Compound; Space group; Case; Functional; Remark; Change in the work of rigid separation from the pure host value, per titanium atom [eV]; σ_max of the rigid traction–separation curve [GPa]; Relative change in cohesive strength (peak traction) vs. the pure crystal [%]
elemental silicon; No. 227; (111) cleavage through a layer of substitutional Ti on Si sites, Ti areal density 1.95 nm⁻², i.e. 1 per 4 in-plane primitive cells, uncharged cell, interlayer spacing 2.36 Å at the cut; r2SCAN; not checked against measurements; -0.44; 20.5; -7.8